When conversion of the ring species cyclo[C(CH₂CH₃)CH₂CH₂CH₂CH]* to cyclo[C(CH₂CH₃)CH₂CH₂CHCH]* with release of H* onto Ru(0001) is calculated with harmonic transition-state theory on RPBE//rev-vdW-DF2 (remark: the reactant is unbound in this method, so this means little), the 200 °C forward rate constant, log10(k/s⁻¹) is 10.1, the 300 °C forward rate constant, log10(k/s⁻¹) is 10.6 and the 400 °C forward rate constant, log10(k/s⁻¹) is 11.0.